{"compound": "SrCrSeO6", "space_group": "C2", "method": "r2SCAN", "m*_DOS (electrons) [m_e]": 16, "NC (300 K) [cm⁻³]": 1.6e+21, "energy offset of the next same-spin conduction band [eV]": 1.04, "hole effective mass mp* [m_e]": 9.2, "hole density-of-states effective mass [m_e]": 11, "NV (300 K) [cm⁻³]": 8.6e+20}
{"compound": "Pr2H2I3Br", "space_group": "P3m1", "method": "r2SCAN+rVV10", "m*_DOS (electrons) [m_e]": 4.5, "NC (300 K) [cm⁻³]": 2.4e+20, "energy separation to the next conduction band [eV]": 0.20, "hole effective mass mp* [m_e]": 1.6, "hole density-of-states effective mass [m_e]": 2.3, "NV (300 K) [cm⁻³]": 8.9e+19}
{"compound": "PmPuBr5", "space_group": "P21/m", "method": "r2SCAN+rVV10", "m*_DOS (electrons) [m_e]": 2.9, "NC (300 K) [cm⁻³]": 1.3e+20, "energy offset of the next same-spin conduction band [eV]": 0.00, "energy separation to the opposite-spin conduction band minimum [eV]": 0.38, "hole effective mass mp* [m_e]": 8.7, "hole density-of-states effective mass [m_e]": 5.2}
{"compound": "C14H8Cl2N2O", "space_group": "P-1", "method": "r2SCAN+rVV10", "m*_DOS (electrons) [m_e]": 3.6, "NC (300 K) [cm⁻³]": 1.7e+20, "energy separation to the next conduction band [eV]": 0.05, "hole effective mass mp* [m_e]": 3.4, "hole density-of-states effective mass [m_e]": 5.3, "NV (300 K) [cm⁻³]": 3.1e+20}
{"compound": "NiZr4(PO4)6", "space_group": "Pc", "method": "r2SCAN+U", "m*_DOS (electrons) [m_e]": 13, "NC (300 K) [cm⁻³]": 1.2e+21, "energy offset of the next same-spin conduction band [eV]": 0.00, "energy separation to the opposite-spin conduction band minimum [eV]": 1.69, "hole effective mass mp* [m_e]": 26, "hole density-of-states effective mass [m_e]": 14}
{"compound": "monoclinic GdAB", "space_group": "C2", "method": "r2SCAN", "m*_DOS (electrons) [m_e]": 28, "NC (300 K) [cm⁻³]": 3.7e+21, "energy offset of the next same-spin conduction band [eV]": 0.00, "energy separation to the opposite-spin conduction band minimum [eV]": 1.29, "hole effective mass mp* [m_e]": 32, "hole density-of-states effective mass [m_e]": 12}
{"compound": "Na4TlRh3O8", "space_group": "R-3m", "method": "r2SCAN", "m*_DOS (electrons) [m_e]": 2.9, "NC (300 K) [cm⁻³]": 1.3e+20, "energy separation to the next conduction band [eV]": 0.11, "hole effective mass mp* [m_e]": 2.4, "hole density-of-states effective mass [m_e]": 5.3, "NV (300 K) [cm⁻³]": 3.1e+20}
{"compound": "C11H16N2O2S", "space_group": "P-1", "method": "r2SCAN+rVV10", "m*_DOS (electrons) [m_e]": 5.9, "NC (300 K) [cm⁻³]": 3.6e+20, "energy separation to the next conduction band [eV]": 0.02, "hole effective mass mp* [m_e]": 9.4, "hole density-of-states effective mass [m_e]": 7.5, "NV (300 K) [cm⁻³]": 5.1e+20}
{"compound": "AlZrBr7", "space_group": "Pc", "method": "r2SCAN+rVV10", "m*_DOS (electrons) [m_e]": 13, "NC (300 K) [cm⁻³]": 1.2e+21, "energy separation to the next conduction band [eV]": 0.00, "hole effective mass mp* [m_e]": 12, "hole density-of-states effective mass [m_e]": 11, "NV (300 K) [cm⁻³]": 9.3e+20}
{"compound": "Pb2RhF8", "space_group": "P-1", "method": "r2SCAN", "m*_DOS (electrons) [m_e]": 7.1, "NC (300 K) [cm⁻³]": 4.7e+20, "energy offset of the next same-spin conduction band [eV]": 1.66, "energy separation to the opposite-spin conduction band minimum [eV]": 1.38, "hole effective mass mp* [m_e]": 2.4, "hole density-of-states effective mass [m_e]": 1.6}
{"compound": "NaZnHf2F11", "space_group": "C2/m", "method": "r2SCAN", "m*_DOS (electrons) [m_e]": 1.3, "NC (300 K) [cm⁻³]": 3.6e+19, "energy separation to the next conduction band [eV]": 0.07, "hole effective mass mp* [m_e]": 3.6, "hole density-of-states effective mass [m_e]": 13, "NV (300 K) [cm⁻³]": 1.2e+21}
{"compound": "Mg2AsH", "space_group": "P2_1/m", "method": "r2SCAN", "m*_DOS (electrons) [m_e]": 0.72, "NC (300 K) [cm⁻³]": 1.5e+19, "energy separation to the next conduction band [eV]": 0.00, "hole effective mass mp* [m_e]": 0.57, "hole density-of-states effective mass [m_e]": 1.9, "NV (300 K) [cm⁻³]": 6.7e+19}
{"compound": "La2HfN2Te2", "space_group": "I4/mmm", "method": "r2SCAN", "m*_DOS (electrons) [m_e]": 1.1, "NC (300 K) [cm⁻³]": 2.8e+19, "energy separation to the next conduction band [eV]": 0.24, "hole effective mass mp* [m_e]": 0.50, "hole density-of-states effective mass [m_e]": 0.81, "NV (300 K) [cm⁻³]": 1.8e+19}
{"compound": "Rb2SeF6", "space_group": "P-3m1", "method": "r2SCAN", "m*_DOS (electrons) [m_e]": 4.0, "NC (300 K) [cm⁻³]": 2e+20, "energy separation to the next conduction band [eV]": 0.67, "hole effective mass mp* [m_e]": 7.2, "hole density-of-states effective mass [m_e]": 12, "NV (300 K) [cm⁻³]": 1.1e+21}
{"compound": "C3H9ClN4O7", "space_group": "P-1", "method": "r2SCAN+rVV10", "m*_DOS (electrons) [m_e]": 12, "NC (300 K) [cm⁻³]": 1e+21, "energy separation to the next conduction band [eV]": 0.00, "hole density-of-states effective mass [m_e]": 25, "NV (300 K) [cm⁻³]": 3.2e+21, "valence-band separation Ev1 − Ev2 [eV]": 0.03}
{"compound": "RbPmSe2", "space_group": "R-3m", "method": "r2SCAN+rVV10", "m*_DOS (electrons) [m_e]": 1.3, "NC (300 K) [cm⁻³]": 3.8e+19, "energy separation to the next conduction band [eV]": 2.30, "hole effective mass mp* [m_e]": 0.73, "hole density-of-states effective mass [m_e]": 1.4, "NV (300 K) [cm⁻³]": 4.4e+19}